At the ωB97M-V/SMD//B3LYP-D4 level, the aqueous cleavage of the Si-H bond of Si(GeH3)3-H (a cluster model of SiGe) by acid hydrolysis with H3O⁺ (3 further explicit waters, etchant at 1 mol/L, direct path with no adduct) (remark: this method missed its lab check; the change with temperature is unreliable; probably too high, as the hydronium must stay beside the bond) shows a Gibbs energy barrier at 80 °C (largest rise from the reactants or any minimum reached first) of 151.4 kJ/mol, a log10 of the Eyring rate per bond in s⁻¹ (80 °C, 1 mol/L of etchant) of -9.5, a Gibbs energy barrier at 160 °C (largest rise from the reactants or any minimum reached first) of 166.2 kJ/mol and a log10 of the Eyring rate per bond in s⁻¹ (160 °C, 1 mol/L of etchant) of -7.1. According to ωB97M-V/SMD//B3LYP-D4, Ta-N bond breaking at the oxidized surface of tantalum nitride (modeled by the cluster TaO(OH)₂-NHTaO(OH)₂) by an aqueous F⁻ etchant (microsolvated by 3 extra waters, 1 mol/L etchant, metal binds the entering ligand first) (remark: this method missed its lab check; the change with temperature is unreliable; the metal has fewer neighbors than in many solids, so may react far more easily than its film; the metal may hold too few waters; ωB97M-V's barriers on metals are below measured ones; forms with a further bridge, which can be much lower, were left out) has a Gibbs energy barrier at 80 °C (largest rise from the reactants or any minimum reached first) of 40.9 kJ/mol and a log10 of the Eyring rate per bond in s⁻¹ (80 °C, 1 mol/L of etchant) of 6.8. According to ωB97M-V/SMD//B3LYP-D4, the aqueous cleavage of the Sc-O bond of Sc(OH)2(H2O)-OSc(OH)2(H2O) (a cluster model of Sc2O3) by H3PO4 (3 further explicit waters, etchant at 1 mol/L, a path on which the metal first binds the new group) (remark: this method missed its lab check; the change with temperature is unreliable; the metal has fewer neighbors than in many solids, so may react far more easily than its film; the metal may hold too few waters; ωB97M-V's barriers on metals are below measured ones; forms with a further bridge, which can be much lower, were left out) has a Gibbs energy barrier at 80 °C (largest rise from the reactants or any minimum reached first, even off the path) of 47.4 kJ/mol, a log10 of the Eyring rate per bond in s⁻¹ (80 °C, 1 mol/L of etchant) of 5.9, a Gibbs energy barrier at 160 °C (largest rise from the reactants or any minimum reached first, even off the path) of 47.8 kJ/mol and a log10 of the Eyring rate per bond in s⁻¹ (160 °C, 1 mol/L of etchant) of 7.2. At the ωB97M-V/SMD//B3LYP-D4 level, the aqueous oxidation of the Si-H bond of SiH(NH2)2-H (a cluster model of hydrogen-rich nitride or polysilazane) by HO2⁻ (3 further explicit waters, etchant at 1 mol/L, multistep oxidation) (remark: this method missed its lab check; the change with temperature is unreliable; probably overstates the barrier, as another protonated group would leave first; probably too high, as this functional overestimates saddles with a long O-O bond) shows a Gibbs energy barrier at 80 °C (largest rise from the reactants or any minimum reached first) of 73.3 kJ/mol and a log10 of the Eyring rate per bond in s⁻¹ (80 °C, 1 mol/L of etchant) of 2.0. At the ωB97M-V/SMD//B3LYP-D4 level, Si-H bond oxidation by H₂SO₅ in water, with the Si(OSiH₃)(SiH₃)₂-H cluster representing silicon's native oxide (1 mol dm⁻³ preassociated etchant, 3 further water molecules treated explicitly, oxidation in one elementary step) (remark: this method missed its lab check; the change with temperature is unreliable) shows a Gibbs energy barrier at 80 °C (largest rise from the reactants or any minimum reached first) of 143.6 kJ/mol, a log10 of the Eyring rate per bond in s⁻¹ (80 °C, 1 mol/L of preassociated etchant) of -8.4, a Gibbs energy barrier at 130 °C (largest rise from the reactants or any minimum reached first) of 152.3 kJ/mol and a log10 of the Eyring rate per bond in s⁻¹ (130 °C, 1 mol/L of preassociated etchant) of -6.8. According to ωB97M-V/SMD//B3LYP-D4, acetic acid-induced Si–O scission in Si(OSiH₃)₂F-OSiH₃ (a cluster mimicking SiO₂) in aqueous medium (3 additional explicit H₂O, etchant at 1 mol L⁻¹, associative reaction path) (remark: this method missed its lab check; the change with temperature is unreliable) has a Gibbs energy barrier at 80 °C (largest rise from the reactants or any minimum reached first) of 86.5 kJ/mol and a log10 of the Eyring rate per bond in s⁻¹ (80 °C, 1 mol/L of etchant) of 0.1. At the ωB97M-V/SMD//B3LYP-D4 level, aqueous etching of the Hf–O linkage of the cluster Hf(OH)₃-OZr(OH)₃, a model of doped or mixed HfO₂, by H₃PO₄ (microsolvated by 3 extra waters, 1 mol/L etchant, metal binds the entering ligand first) (remark: this method missed its lab check; the change with temperature is unreliable; the metal has fewer neighbors than in many solids, so may react far more easily than its film; the metal may hold too few waters; ωB97M-V's barriers on metals are below measured ones; forms with a further bridge, which can be much lower, were left out) shows a Gibbs energy barrier at 80 °C (largest rise from the reactants or any minimum reached first, even off the path) of 59.6 kJ/mol, a log10 of the Eyring rate per bond in s⁻¹ (80 °C, 1 mol/L of etchant) of 4.1, a Gibbs energy barrier at 160 °C (largest rise from the reactants or any minimum reached first, even off the path) of 60.6 kJ/mol and a log10 of the Eyring rate per bond in s⁻¹ (160 °C, 1 mol/L of etchant) of 5.7. At the ωB97M-V/SMD//B3LYP-D4 level, the aqueous oxidation of the Si-P bond of SiH2(OH)-PH2 (a cluster model of phosphorus-doped silicon) by H2O2 with F⁻ (3 further explicit waters, etchant at 1 mol/L, its parts already together, multistep oxidation) (remark: this method missed its lab check; the change with temperature is unreliable) shows a Gibbs energy barrier at 80 °C (largest rise from the reactants or any minimum reached first) of 90.9 kJ/mol and a log10 of the Eyring rate per bond in s⁻¹ (80 °C, 1 mol/L of preassociated etchant) of -0.6. At the ωB97M-V/SMD//B3LYP-D4 level, Si–O bond cleavage in Si(OSiH₃)(OH)₂-OSiH₃ (a cluster model of SiO₂) by H₃PO₄ in aqueous solution (without additional explicit water molecules, etchant 1 mol L⁻¹, associative route) (remark: this method missed its lab check; the change with temperature is unreliable) shows a Gibbs energy barrier at 80 °C (largest rise from the reactants or any minimum reached first) of 90.0 kJ/mol, a log10 of the Eyring rate per bond in s⁻¹ (80 °C, 1 mol/L of etchant) of -0.4, a Gibbs energy barrier at 160 °C (largest rise from the reactants or any minimum reached first) of 106.6 kJ/mol and a log10 of the Eyring rate per bond in s⁻¹ (160 °C, 1 mol/L of etchant) of 0.1. According to ωB97M-V/SMD//B3LYP-D4, the Ti–O bond-breaking reaction between OH⁻ and Ti(OSiH₃)₂(OH)-OSiH₃ (titanium silicate in the cluster approximation) under aqueous conditions (hydrolytic pathway, 1 M etchant, 3 added explicit waters) (remark: this method missed its lab check; the change with temperature is unreliable; the metal has fewer neighbors than in many solids, so may react far more easily than its film; the metal may hold too few waters; ωB97M-V's barriers on metals are below measured ones; forms with a further bridge, which can be much lower, were left out) has a Gibbs energy barrier at 80 °C (largest rise from the reactants or any minimum reached first) of 30.4 kJ/mol and a log10 of the Eyring rate per bond in s⁻¹ (80 °C, 1 mol/L of etchant) of 8.4. At the ωB97M-V/SMD//B3LYP-D4 level, Si-H scission by HF₂⁻ (aq., Si(SiH₃)(SnH₃)(OH)-H cluster for SiGeSn) (3 additional explicit H₂O, etchant at 1 mol L⁻¹, associative reaction path) (remark: this method missed its lab check; the change with temperature is unreliable) shows a Gibbs energy barrier at 80 °C (largest rise from the reactants or any minimum reached first) of 66.4 kJ/mol and a log10 of the Eyring rate per bond in s⁻¹ (80 °C, 1 mol/L of etchant) of 3.0. At the ωB97M-V/SMD//B3LYP-D4 level, the aqueous oxidation of the Si-Si bond of Si(OH)3-SiH2CH3 (a cluster model of carbon-doped silicon) by HO2⁻ (stepwise oxidation mechanism, 3 additional explicit waters, etchant concentration 1 mol/L) (remark: this method missed its lab check; the change with temperature is unreliable) shows a Gibbs energy barrier at 80 °C (largest rise from the reactants or any minimum reached first) of 40.9 kJ/mol and a log10 of the Eyring rate per bond in s⁻¹ (80 °C, 1 mol/L of etchant) of 6.8. At the ωB97M-V/SMD//B3LYP-D4 level, Ge–O bond cleavage of the Ge(GeH₃)₂(OH)–OGeH₃ cluster (native GeOx model) by HCl in water (explicit solvation by 3 extra waters, 1 molar etchant in preassociated form, associative channel) (remark: this method missed its lab check; the change with temperature is unreliable) shows a Gibbs energy barrier at 80 °C (largest rise from the reactants or any minimum reached first) of 28.3 kJ/mol and a log10 of the Eyring rate per bond in s⁻¹ (80 °C, 1 mol/L of preassociated etchant) of 8.7. At the ωB97M-V/SMD//B3LYP-D4 level, the wet-etch step in which aqueous F⁻ together with NH₄⁺ breaks the Si-O bond of Si(OSiH₃)₂(OH)-OH (cluster model for SiO₂) (explicit solvation by 3 extra waters, 1 molar etchant in preassociated form, associative channel) (remark: this method missed its lab check; the change with temperature is unreliable) shows a Gibbs energy barrier at 80 °C (largest rise from the reactants or any minimum reached first) of 72.9 kJ/mol and a log10 of the Eyring rate per bond in s⁻¹ (80 °C, 1 mol/L of preassociated etchant) of 2.1. At the ωB97M-V/SMD//B3LYP-D4 level, the aqueous cleavage of the Si-Br bond of Si(SiH3)3-Br (a cluster model of silicon after a halogen's etch) by F⁻ (6 further explicit waters, etchant at 1 mol/L, associative path) (remark: this method missed its lab check; the change with temperature is unreliable; rough, as its top isn't a saddle) shows a Gibbs energy barrier at 80 °C (largest rise from the reactants or any minimum reached first) of 30.1 kJ/mol and a log10 of the Eyring rate per bond in s⁻¹ (80 °C, 1 mol/L of etchant) of 8.4. According to ωB97M-V/SMD//B3LYP-D4, the aqueous-phase reaction of HF₂⁻ with SiH(SiH₃)₂-SiH₃ (Si cluster model) that breaks the Si-Si bond (1 extra explicit H2O, 1 M etchant, associative mechanism) (remark: this method missed its lab check; the change with temperature is unreliable; rough, as its top isn't a saddle; with so few waters the barrier may be far off) has a Gibbs energy barrier at 80 °C (largest rise from the reactants or any minimum reached first) of 124.1 kJ/mol and a log10 of the Eyring rate per bond in s⁻¹ (80 °C, 1 mol/L of etchant) of -5.5.